NbMo₃S₈ [R3m]
functional: HSE06+D3(BJ)
remark: doubtful: the cell and its end members may not have kept one structure
ΔH_mix relative to MoS₂ (R3m) and NbS₂ (R3m): 1.366 meV per atom